According to r2SCAN+rVV10, the etch step CF4(g) → CF3 (near the surface, with no covalent bond to it) + F (on 1 Ti) (CF4 breaking its C-F bond) on TiC(100) at zero adsorbate coverage (1.21 nm² slab cell) has an interatomic F-C distance in the activated complex (bond cleaved by the reaction) of 1.99 Å and a lower-bound estimate of the imaginary harmonic frequency at the transition state of 368 cm⁻¹.